Calculated properties

## Mg2Ag3Cd3 (P-6m2, No. 187), neutral point defect Ag_Mg (site 2 of 2), 24-atom cell, from the pure elements
r2SCAN results
E_f: 0.36 eV

## NaCNS (Pnma), Cl substituting for S, 1 in 8
AM05 results
total spin magnetic moment of the cell: 1.001 μB
largest local magnetic moment (spin contribution): 0.322 μB

## Mg6Pt2Ag (P-3m1)
SevenNet-0 (machine-learned potential) results
arithmetic mean of the Voigt and Reuss shear moduli: 11.10 GPa
polycrystalline Young's modulus (Hill): 31.72 GPa
second-order elastic constant C11: 106.0 GPa
second-order elastic constant C12: 76.25 GPa
second-order elastic constant C13: 45.38 GPa
second-order elastic constant C33: 127.3 GPa

## beta-NaFeO2-type CdGeN2, (010) surface, 13.7 Å film
HSEsol+SOC results
IP: 6.42 eV

## Hf3PtS8, sheet
optPBE-vdW results
electron affinity: 5.16 eV

## 1T'-WTe2 (P21/m, No. 11), sheet, 3 layers
rVV10 results
energy of cleavage: 0.46 J m⁻²

## V3GaN (Cmcm, No. 63), neutral point defect Ga_V (site 2 of 2), 30-atom cell
r2SCAN results
mean outward NN displacement Δr around the defect: 0.049 Å
max. displacement of host atoms: 0.086 Å

## Rh2ZnSn4 (R-3m, No. 166), (10-11) surface, 7.4 Å film
r2SCAN results
surface energy per unit area: 0.81 J m⁻²

## Bi2Sb4Se3Te6 (Cm), sheet, 1 layer
HSE06+D3(BJ) results
remark: doubtful
IP: 5.41 eV

## D03 Fe3Al, point defect Hf_Al, 1 in 8
r2SCAN+rVV10 results
electronic density of states near the Fermi level (within about 0.4 eV): 0.712 states/eV per atom
spin polarization P close to the Fermi level: -49.31 %
total spin magnetic moment of the cell: 58.83 μB
largest local magnetic moment (spin contribution): 2.725 μB

## HfIrRh2 (P4/mmm), neutral O interstitial, 32-atom cell
SG4 results
electronic density of states near the Fermi level (within about 0.4 eV): 0.782 states/eV per atom

## TaTi3Cu6Ga2 (Cm, No. 8)
HSE06 results
remark: doubtful
formation enthalpy: -0.06 eV/atom

## Yb3GdCu8 (P-4m2, No. 115)
PBEsol results
formation enthalpy: -0.23 eV/atom

## NaTi5Se8 (C2/m, No. 12), neutral point defect V_Se (site 4 of 4), 28-atom cell, from the pure elements
r2SCAN-L results
remark: doubtful: it includes the strain energy of another functional's geometry
E_f: 2.99 eV

## Mg2Y2Cu (Ibam), (100) surface, 9.5 Å film
HSE06 results
electronic density of states near the Fermi level (within about 0.2 eV): 0.788 states/eV per atom

## Hf3Zr2C5 (I4/mmm, No. 139)
r2SCAN results
formation enthalpy: -1.11 eV/atom